DFT results

Crystal & Space group & Theory & net magnetic moment μ [Bohr magnetons per atom] \\
\hline
tetragonal Gd$_5$In$_3$O & No. 140 & DFT-r2SCAN & 0.0 \\